Calculated properties

ordered Sb2Se0.5STe1.5 (Cm, No. 8) was studied in PBE, where its Sb4Se3Te3–Sb4S3Te3 mixing energy (P-1 endmembers as reference) equals -1.613 meV/atom.